Task: estimate the AM05 result for orthorhombic Sn2SiGe (space group Imm2, No. 44) (remark: doubtful: it includes the strain energy of another functional's geometry).
Answer: mixing enthalpy with respect to P-6m2 SnGe and P-6m2 SnSi 3.280 meV per atom